First-principles data

free-standing rutile (P42/mnm) SnO2(110) slab with 4 cation layers, in-plane lattice relaxed, with areas as cut, bare; r²SCAN+rVV10 (remark: not checked against measurements); separation of cation layers 1 and 2 (layer 1 outermost, mean of the two faces): 3.410 angstrom; separation of cation layers 2 and 3 (layer 1 outermost, mean of the two faces): 3.374 angstrom
free-standing (011) slab of monoclinic (P21/c) Hf0.5Zr0.5O2 with 8 cation layers, Hf and Zr in alternate planes, with 1 H2O taken up on each face per 38 Å² cell; r²SCAN+rVV10 (remark: not checked against measurements); separation of cation layers 1 and 2 (layer 1 outermost, mean of the two faces): 1.413 angstrom; separation of cation layers 2 and 3 (layer 1 outermost, mean of the two faces): 2.204 angstrom; separation of cation layers 3 and 4 (layer 1 outermost, mean of the two faces): 1.517 angstrom; separation of cation layers 4 and 5 (layer 1 outermost, mean of the two faces): 2.163 angstrom
free-standing (110) slab of monoclinic (P21/c) ZrO2 with 4 cation layers, bare; r²SCAN+rVV10 (remark: not checked against measurements); separation of cation layers 1 and 2 (layer 1 outermost, mean of the two faces): 1.188 angstrom; separation of cation layers 2 and 3 (layer 1 outermost, mean of the two faces): 2.435 angstrom
t-HfO2 (101) slab in vacuum (P42/nmc, 5 cation layers), indexed on a 3.6 × 3.6 × 5.2 Å cell, in-plane lattice relaxed, with areas as cut, bare; r²SCAN+rVV10 (remark: not checked against measurements; the film left that phase as it relaxed, and what it became depends on the search); separation of cation layers 1 and 2 (layer 1 outermost, mean of the two faces): 3.490 angstrom; separation of cation layers 2 and 3 (layer 1 outermost, mean of the two faces): 3.504 angstrom
free-standing (10-11) film of 8 cation layers cut from hexagonal (P-3m1) La2O3, indexed on a 3.9 × 3.9 × 6.1 Å cell, bare; r²SCAN+rVV10 (remark: not checked against measurements); separation of cation layers 1 and 2 (layer 1 outermost, mean of the two faces): 3.002 angstrom; separation of cation layers 2 and 3 (layer 1 outermost, mean of the two faces): 2.930 angstrom; separation of cation layers 3 and 4 (layer 1 outermost, mean of the two faces): 2.944 angstrom; separation of cation layers 4 and 5 (layer 1 outermost, mean of the two faces): 2.985 angstrom
wurtzite AlN (0001) slab model (space group P63mc, 5 cation layers, no substrate), bare, faces named by its polarization as cut; r²SCAN+rVV10 (remark: not checked against measurements; the film left that phase as it relaxed, and what it became depends on the search); cation-plane spacing d(1–2), numbered inwards from the face at the positive end of the polarisation: 2.117 angstrom; cation-plane spacing d(2–3), numbered inwards from the face at the positive end of the polarisation: 2.200 angstrom; cation-plane spacing d(3–4), numbered inwards from the face at the positive end of the polarisation: 2.200 angstrom; cation-plane spacing d(4–5), numbered inwards from the face at the positive end of the polarisation: 2.118 angstrom
(110) slab in vacuum with 5 cation layers cleaved from bulk α-PbO2-type TiO2 (space group Pbcn), indexed on a 4.5 × 5.5 × 4.9 Å cell, bare; r²SCAN+rVV10 (remark: not checked against measurements); separation of cation layers 1 and 2 (layer 1 outermost, mean of the two faces): 3.471 angstrom; separation of cation layers 2 and 3 (layer 1 outermost, mean of the two faces): 3.467 angstrom
wurtzite GaN (10-10) slab model (space group P63mc, 7 cation layers, no substrate), bare; r²SCAN+rVV10 (remark: not checked against measurements); separation of cation layers 1 and 2 (layer 1 outermost, mean of the two faces): 2.681 angstrom; separation of cation layers 2 and 3 (layer 1 outermost, mean of the two faces): 2.742 angstrom; separation of cation layers 3 and 4 (layer 1 outermost, mean of the two faces): 2.750 angstrom
unsupported (01-12) slab of corundum-type α-Ga2O3 (space group R-3c) containing 3 cation layers, indexed on a 5.0 × 5.0 × 13.4 Å cell, bare; r²SCAN+rVV10 (remark: not checked against measurements); interlayer spacing between cation layers 1 and 2 (numbered from the surface with the higher vacuum level): 2.017 angstrom; interlayer spacing between cation layers 2 and 3 (numbered from the surface with the higher vacuum level): 1.374 angstrom
(110) slab in vacuum with 10 cation layers cleaved from bulk rock-salt MgO (space group Fm-3m), at +2% biaxial strain, bare; r²SCAN+rVV10 (remark: not checked against measurements); separation of cation layers 1 and 2 (layer 1 outermost, mean of the two faces): 1.248 angstrom; separation of cation layers 2 and 3 (layer 1 outermost, mean of the two faces): 1.582 angstrom; separation of cation layers 3 and 4 (layer 1 outermost, mean of the two faces): 1.425 angstrom; separation of cation layers 4 and 5 (layer 1 outermost, mean of the two faces): 1.490 angstrom; separation of cation layers 5 and 6 (layer 1 outermost, mean of the two faces): 1.453 angstrom